Simulation summary

We ran r2SCAN on a Ga atom (bonded to 4 O; 3.98 Å from the defect) at an O vacancy (charge +2; the missing O was bonded to 1 In, 1 Ga and 2 Zn; nearest metals In at 2.2 Å, Ga at 2.4 Å, Zn at 2.4 Å, Zn at 2.5 Å and In at 3.6 Å) in amorphous InGaZnO4 quenched at 270 K/ps (remark: such values missed their lab check; a learned potential made the glass) and found that its gallium-71 quadrupolar coupling C_Q is 4.8 MHz and its electric field gradient asymmetry parameter is 0.89.